Computed values

Crystal & Symmetry & Method & Largest paramagnetic-state d-shell local moment at long times [μB] & Largest instantaneous d-shell magnetic moment [μB] & Effective mass enhancement \\
\hline
Nb3Sb & Pm-3n & PBEsol+DMFT & 0.050 & 1.737 & 1.111 \\